r²SCAN run on Ir3Pt3Zr2 [No. 47] finished: nearest-neighbour Zr–Ir distance = 2.78 Å, nearest-neighbour Ir–Pt distance = 2.79 Å, first-neighbor distance r(Pt–Pt) = 2.81 Å
r²SCAN run on Al7Hf3 [No. 12] finished: Re(ε) at 633 nm = 3.7, dielectric loss factor ε″ at 633 nm wavelength = 25